DFT results

WC run on Li2MnN2 (P-3m1), O substituting for N, 1 in 18 finished: net spin magnetization integrated over the cell = 26 μB, largest single-site spin moment (m_max) = 2.668 μB
DFT (LDA) run on ZrTaSnS6 (Cm) (remark: doubtful: it includes the strain energy of another functional's geometry) finished: formation enthalpy = -1.2 eV/atom